## a-HfO₂ with a surface OH coverage of 6.7 per nm², trichloro(cyclopentadienyl)hafnium adsorbed on a full inhibitor layer of acetylacetone (enol) (bound by Hacac + OH* → C5H7O2* + H2O; 3.3 per nm²), A = 1.19 nm² per cell
r2SCAN+rVV10 results
remark: one patch of a glass that a learned potential made
shortest distance from the molecule's Cl to the surface's H: 2.59 Å
height of the precursor's Hf above the undisturbed layer's top heavy atom: 1.8 Å
net Bader charge of the adsorbed molecule: 0.00 e